Simulation summary

At the rev-vdW-DF2 level, solid Pt(C8H8NO)2 (C8H8NO has SMILES CC([O-])=Cc1ccccn1) (molecular crystal, space group P21/c, 2 formula units per primitive cell, hypothetical packing copied from the Pd analogue) shows a mean Pt-O bond length of 2.008 Å, a mean Pt-N bond length of 2.045 Å, a shortest intermolecular C-H contact of 2.64 Å, a shortest intermolecular C-C contact of 3.30 Å, a shortest intermolecular H-H contact of 2.26 Å and a shortest intermolecular Pt-C contact of 3.59 Å.